Calculated properties

Task: estimate the DFT (r2SCAN) result for an O atom (bonded to 3 Ga; 1.75 Å from the defect) at interstitial H (charge +1; as a hydroxyl; nearest metals Ga at 2.4 Å, Zn at 2.5 Å, Zn at 2.5 Å, Ga at 2.7 Å and Ga at 2.8 Å) in amorphous Ga-Zn oxide (Ga:Zn = 2:1) (remark: not checked against measurements; a learned potential made the glass; without the cell's charged background, about 0.2 eV higher per unit of positive charge; with the core hole its sign may differ).
Answer: ΔEB(O 1s, initial state) with respect to the pristine-film O average 0.12 eV and initial-state ΔBE(O 1s) vs. the same atom without the defect 0.24 eV

Q: What does RPBE//r²SCAN+rVV10 give for pentakis(dimethylamido)tantalum adsorbed on pristine Co(0001) (surface cell area 0.84 nm²) (remark: not checked against measurements; crowded by its periodic images)?
A: The adsorption energy for molecular (undissociated) adsorption, negative if favourable is 0.65 eV.

Task: estimate the hybrid DFT (HSE06) result for substitutional F on the C site (F_C) in 4H-silicon carbide [#186] (C site with quasi-cubic stacking, spin magnetic moments of 1 μB in the 0 charge state and 0 μB in the -1 charge state, with the -1 state in a metastable atomic configuration) (remark: such values missed their lab check).
Answer: emission FWHM at 0 K for hole capture in charge state -1 0.45 eV

Task: estimate the HSE06 + transition-state theory with r²SCAN prefactors result for amorphous indium gallium zinc oxide (In:Ga:Zn = 2:2:1 in atomic ratio) with interstitial hydrogen (realization no. 7 of the 168-atom cell) (remark: a learned potential made the glass; the activation energy is too high, to judge by measurements).
Answer: Ea from an Arrhenius fit of the defect diffusivity over 100–400 °C, charge state +1 1.19 eV and log10 of the Arrhenius prefactor of the diffusivity in cm²/s for charge +1 between 100 and 400 °C -1.4

Q: What does DFT (r2SCAN) give for an O atom (bonded to 1 Ga and 3 Zn; 3.29 Å from the defect) at interstitial H (charge -1; as a hydroxyl; nearest metals Ga at 2.2 Å, Ga at 2.3 Å, Ga at 2.6 Å, Zn at 2.7 Å and Ga at 2.8 Å) in amorphous InGaZnO4 (cooled at 270 K/ps) (remark: such values missed their lab check; a learned potential made the glass; metals trap two of the electrons, and in HSE06 such forms are almost never as stable as charge +1; includes a lasting rearrangement of the glass)?
A: The ¹⁷O quadrupolar coupling constant C_Q is 2.61 MHz and the asymmetry parameter of the nuclear quadrupole interaction is 0.45.

Q: What does r²SCAN+rVV10 give for the etch step (*Si)2(*SiH)SiF + HF(g) → (*Si)(*SiH)SiF2 + *SiH (HF breaking the Si-Si back bond; biaxially strained by +2%) on Si(100)-(2×1):H with one H per dimer atom (cell area 1.23 nm²)?
A: The dipole change Δμ per cell along the outward surface normal (TS minus starting surface) is -0.04 e Å, the Hirshfeld (stockholder) charge of the reacting fluorine atom in the activated complex is -0.11 e, the Hirshfeld (stockholder) charge of the reacting hydrogen atom in the activated complex is 0.07 e and the Δμ⊥ per cell (initial surface → adsorbed products, outward positive) is -0.09 e Å.

Task: estimate the r²SCAN+rVV10 result for (Mg, Zr)-codoped w-AlN with Mg on 12.5% and Zr on 12.5% of cation sites (stress-free, Al36Mg6Zr6N48 SQS supercell, one configuration).
Answer: mean Bader net atomic charge on aluminum 2.49 e, mean Bader net atomic charge on zirconium 2.29 e, mean Bader net atomic charge on magnesium 1.70 e and mean Bader net atomic charge on nitrogen -2.37 e

Task: estimate the harmonic transition-state theory on rev-vdW-DF2 result for the surface reaction CH3N_ads → CH3_ads + N_ads on single-crystal Cu(111) (remark: this method missed its lab check on barriers).
Answer: log10(kf/s⁻¹) at 200 °C -8.8, log10(kf/s⁻¹) at 300 °C -4.9, log10(kf/s⁻¹) at 400 °C -2.2 and log10 kb (s⁻¹ per site, unit coverages) at 300 °C 6.6